P-31m Ta2N(0001) on I4/mmm WSi2(110)
functional: r2SCAN+rVV10
work of separation: 5.33 J/m²
shortest distance across: 2.50 Å
contact potential: 0.660 eV

body-centered cubic Nb(100)/orthorhombic KO(010) stack, lattice match 4
functional: r2SCAN+rVV10
remark: this method failed a lab check: work of separation
work of separation: 4.08 J/m²

interface of Ga0.5In0.5As with InP0.75As0.25, strained to InP (110)
functional: HSE06 with spin–orbit coupling
electron barrier from the first layer into the second: 0.210 eV
hole barrier from the first layer into the second: 0.260 eV
theoretical first layer's gap: 0.644 eV
theoretical second layer's gap: 1.11 eV

interface of β-Ga1.25Al0.75O3 with β-AlGa0.75In0.25O3, strained to β-Ga2O3 (010)
functional: a dielectric-dependent hybrid with spin–orbit coupling
electron barrier from the first layer into the second: -0.142 eV
theoretical first layer's gap: 5.78 eV
theoretical second layer's gap: 5.73 eV

Pt3Al in P4/mbm
functional: r²SCAN
shear modulus: 84 GPa
Young's modulus: 225 GPa

tetragonal AgTaF6(110)/cubic Si(110) stack
functional: r2SCAN+rVV10
work of separation: 1.23 J/m²
shortest distance across: 1.73 Å
interface dipole: 0.303 eV

film of Ag(001) on BaSO4(100) (baryte type)
functional: r2SCAN+rVV10 with HSE06 band edges
electron barrier: 3.14 eV

Pnma AlO2H(100) on F-43m DyNiSb(100)
functional: r2SCAN+rVV10
work of separation: 0.886 J/m²
shortest distance across: 1.89 Å
interface dipole: -1.43 eV